Computed values

[DFT (r2SCAN)] CuAl₄ (No. 166) (remark: without LO-TO splitting): ω_max(Γ) = 325 cm⁻¹